Computed values

At the r²SCAN level, CaCoZnGa2 in P4/mmm shows a nearest neighbours (Co–Ga) of 2.26 Å, a nearest neighbours (Co–Zn) of 2.31 Å and a nearest neighbours (Ca–Zn) of 3.19 Å.
According to r²SCAN+U, LuPuO4 in P4/mmm has a volume of 12.2 Å³ per atom.